Calculated properties

IrPt3Ag4As (Amm2), temperature: 700, phases: crystal; r2SCAN+rVV10; mean atomic volume of the crystalline phase from first-principles MD at 700 K: 16.68 Å^3/atom